Simulation summary

Calculations on the band of the bend of OH bonded to C and Hf (mixed with the wag of CH2 bonded to C and O; twist of CH2 bonded to C and O; the higher in wavenumber of 2 such; one mode per cell) at the reacting site after the step O-HfCl3* + glycol → O-HfCl2(OCH2CH2OH)* + HCl (earlier: HfCl4 binds at O-H and loses Cl as HCl) on α-cristobalite SiO2(101) with 4.9 single silanols per nm² (1.6 nm² cell) with r²SCAN+rVV10 (remark: the product may have lower forms) yield a share of the named motion in the band of 45 %.
With r²SCAN+rVV10, we obtain for the band of the rock of CH3 bonded to C (mixed with the skeletal bend at Mo bonded to four N; the 4th highest in wavenumber of 4 such; one mode per cell) at the reacting site after the step N-H* + Mo(NtBu)2(NMe2)2 → N-Mo(NtBu)2(NMe2)* + HNMe2 on β-Si3N4(0001) with NH2 and NH coverages of 6.0 and 6.0 nm⁻² (A_cell = 1.5 nm²) (remark: the product may have lower forms; less sure, as it couples to atoms that were held) a share of the named motion in the band of 23 %.
Calculations on the band of the bend of OH bonded to Hf (one mode per cell) at the reacting site before the step O-H* + SiH3(NSi2H6) → O-SiH3* + disilazane on hydroxylated monoclinic HfO2(-111), with 2.3 terminal OH and 2.3 bridging OH per nm² (1.3 nm² cell) with r²SCAN+rVV10 yield a share of the named motion in the band of 79 %.
Calculations on the band of the skeletal bend at N bonded to two C, Hf and Ru (one mode per cell) at the reacting site after the step Hf(NMe2)4 → Hf(NMe2)3* + NMe2* on Ru(0001) covered by a quarter monolayer of hcp-hollow O in a (2×2) structure (A_cell = 1.0 nm²) with r²SCAN+rVV10 (remark: the product may have lower forms) yield a share of the named motion in the band of 50 %.